[a collision-limit estimate on ωB97M(2)//PBE0-D3(BJ)] the gas-phase reaction Ta(SiCl3)Cl4 → TaCl4 + SiCl3 (remark: not checked against measurements): log10 of the upper-bound first-order rate constant (s⁻¹) in the high-pressure limit at 200 °C = -2.0, log10 of the upper-bound first-order rate constant (s⁻¹) in the high-pressure limit at 300 °C = 1.8